1. the aqueous cleavage of the Nb-N bond of NbO(OH)2-NHNbO(OH)2 (a cluster model of the oxidised surface of a nitride of Nb) by H2O2 (keeping its O-O bond), 3 further explicit waters, etchant at 1 mol/L, a path on which the metal first binds the new group: ωB97M-V/C-PCM//B3LYP-D4 (remark: this method missed its lab check; includes the metal's uptake of water; the metal may hold too few waters; forms with a further bridge, which can be much lower, were left out) Gibbs energy of the reactant complex relative to the separated reactants (25 °C) -58.8 kJ/mol, Gibbs energy of the first transition state relative to the separated reactants (Nb-O forms, 25 °C) -61.8 kJ/mol, Gibbs energy of the first intermediate relative to the separated reactants (with the bond whole and a new group other than water on the metal, 25 °C) -78.3 kJ/mol, Gibbs energy of the second intermediate relative to the separated reactants (with the bond whole and a new group other than water on the metal, 25 °C) -46.8 kJ/mol, Gibbs energy of the product complex relative to the separated reactants (25 °C) -156.0 kJ/mol
2. N on S's site beside N on S's site in the same plane in free-standing monolayer 2H-WS2: hybrid DFT (HSE06) (remark: such values missed their lab check) transition level above valence band (-1/-2) 2.19 eV, transition level below conduction band (-1/-2) 0.17 eV, transition level relative to the vacuum level (-1/-2) -3.93 eV